Relaxed structures from a DFT study of the reaction AlI3* → AlI2* + I* on Al/Ni-terminated NiAl(110) precovered with 8.5 CO per nm²

They can include metastable forms and reference structures, such as a clean host or a free molecule. Learned potentials proposed many of the starting structures, and made any amorphous part.

A slab (Al32C8Ni32O8), relaxed in rev-vdW-DF2 with the first 32 atoms held:
80
Lattice="9.9787 0 0 -3.3262 9.408 0 0 0 25" pbc="T T F"
Ni 0 0 6
Al 2.495 0 6
Ni 4.989 0 6
Al 7.484 0 6
Al -0.832 2.352 6
Ni 1.663 2.352 6
Al 4.158 2.352 6
Ni 6.652 2.352 6
Ni -1.663 4.704 6
Al 0.832 4.704 6
Ni 3.326 4.704 6
Al 5.821 4.704 6
Al -2.495 7.056 6
Ni 0 7.056 6
Al 2.495 7.056 6
Ni 4.989 7.056 6
Al 0.832 1.176 8.037
Ni 3.326 1.176 8.037
Al 5.821 1.176 8.037
Ni 8.316 1.176 8.037
Ni 0 3.528 8.037
Al 2.495 3.528 8.037
Ni 4.989 3.528 8.037
Al 7.484 3.528 8.037
Al -0.832 5.88 8.037
Ni 1.663 5.88 8.037
Al 4.158 5.88 8.037
Ni 6.653 5.88 8.037
Ni -1.663 8.232 8.037
Al 0.832 8.232 8.037
Ni 3.326 8.232 8.037
Al 5.821 8.232 8.037
Ni 1.663 2.352 10.031
Ni 6.652 2.353 10.03
Ni -0.001 7.056 10.029
Ni 4.989 7.056 10.028
Al 2.493 0 10.083
Ni 4.987 0 10.084
Al 7.482 0 10.083
Ni 9.976 0 10.084
Al -0.832 2.352 10.083
Al 4.157 2.353 10.083
Ni -1.663 4.705 10.084
Al 0.832 4.705 10.083
Ni 3.326 4.706 10.083
Al 5.821 4.705 10.083
Al -2.495 7.056 10.084
Al 2.494 7.057 10.084
Al 0.85 1.208 12.057
Al 5.84 1.208 12.057
Al 2.472 3.499 12.057
Al 7.462 3.498 12.057
Al -0.81 5.912 12.058
Al 4.179 5.913 12.058
Al 0.806 8.202 12.058
Al 5.795 8.201 12.058
Ni 8.351 1.149 12.214
Ni 3.361 1.151 12.213
Ni -0.039 3.557 12.214
Ni 4.95 3.557 12.214
Ni 1.702 5.854 12.216
Ni 6.691 5.853 12.216
Ni -1.706 8.261 12.215
Ni 3.282 8.262 12.216
C 3.51 1.044 13.975
C 8.507 1.038 13.975
C -0.192 3.666 13.975
C 4.796 3.667 13.975
C 1.866 5.739 13.976
C 6.856 5.738 13.976
C -1.868 8.374 13.976
C 3.115 8.38 13.976
O 3.61 0.973 15.122
O 8.61 0.964 15.122
O -0.294 3.739 15.123
O 4.694 3.741 15.123
O 1.977 5.663 15.122
O 6.966 5.66 15.122
O -1.976 8.449 15.122
O 3.002 8.459 15.122
